First-principles data

* Y4PS2 in C2/m: r2SCAN meta-GGA bulk modulus B0 76 GPa
* Cu2LaSb2O4Se2 in I4/mmm: r2SCAN+rVV10 bulk modulus B0 70 GPa
* GaInPd2Ti2 in P-6m2: r2SCAN meta-GGA bulk modulus B0 138 GPa
* PtSmAs in P63/mmc: r2SCAN meta-GGA bulk modulus B0 120 GPa